Formula & System & Theory & Remark & Result \\
\hline
a-InGaO (In:Ga = 1:1) & In atom (neighbours O at 2.01, 2.11, 2.14, 2.16, 2.29 and 2.45 Å; nearest metal Ga at 3.10 Å; 2.45 Å from the defect) at an O vacancy (charge +2; the missing O was bonded to 1 In and 2 Ga; nearest metals Ga at 1.9 Å, In at 2.5 Å, Ga at 2.7 Å, In at 3.4 Å and Ga at 3.5 Å) & HSE06 on r2SCAN geometries & such values missed their lab check, which had only other elements; a learned potential made the glass; includes a lasting rearrangement of the glass; the sign means little, as η is near 1 & ¹¹⁵In nuclear quadrupole coupling constant (C_Q) -302 MHz; quadrupolar asymmetry 0.99 \\
amorphous In-Ga-Zn oxide (In:Ga:Zn = 2:2:1) & In atom (bonded to 6 O at 2.11 to 2.27 Å), defect-free, quenched sample 5 & HSE06 on r2SCAN geometries & such values missed their lab check, which had only other elements; a learned potential made the glass & ¹¹⁵In nuclear quadrupole coupling constant (C_Q) -139 MHz \\
low-density amorphous InGaZnO$_4$ (4.75 g/cm³) & In atom (neighbours O at 2.03, 2.08, 2.10 and 2.44 Å; H at 1.78 Å; nearest metal Zn at 2.90 Å; 1.78 Å from the defect) at an O vacancy holding one H (charge +1; as H on metal; the missing O was bonded to 1 In, 1 Ga and 1 Zn; nearest metals Zn at 1.8 Å, Ga at 2.2 Å, In at 2.2 Å, Ga at 3.2 Å and Zn at 3.7 Å) & HSE06 on r2SCAN geometries & such values missed their lab check, which had only other elements; a learned potential made the glass & ¹¹⁵In nuclear quadrupole coupling constant (C_Q) -245 MHz; quadrupolar asymmetry 0.52 \\
In$_2$O$_3$ in the amorphous phase & In atom (with a share of the trapped electrons; neighbours O at 2.09, 2.20 and 2.27 Å; nearest metal In at 3.09 Å; 1.62 Å from the defect) at an O vacancy (charge 0; the missing O was bonded to 4 In; nearest metals In at 1.6 Å, In at 2.1 Å, In at 2.1 Å and In at 2.7 Å) & HSE06 on r2SCAN geometries & such values missed their lab check, which had only other elements; a learned potential made the glass; it may ionize in a larger cell; the sign means little, as η is near 1 & ¹¹⁵In nuclear quadrupole coupling constant (C_Q) -246 MHz; quadrupolar asymmetry 0.93 \\